Computed values

With DFT (PBEsol), we obtain for Ti2NbN3 in Cmmm a ρ of 6.552 g/cm^3, a mean distance to the closest neighbouring atom of 2.108 Å, a cell length a of 4.277 Å, a b of 12.80 Å and a unit-cell parameter c of 4.272 Å.
With r2SCAN+rVV10, we obtain for SnHg₃S₄ (tin mercury sulfide) in P4/mmm (remark: doubtful: it includes the strain energy of another functional's geometry) a formation energy from the elements of -0.24 eV/atom.